Simulation summary

Ca2TiSnO6 in I4/m, No. 87
functional: LDA+U
remark: doubtful: it includes the strain energy of another functional's geometry
enthalpy of mixing ΔH_mix from the I4/mcm end members CaTiO3 and CaSnO3: 3.464 meV atom⁻¹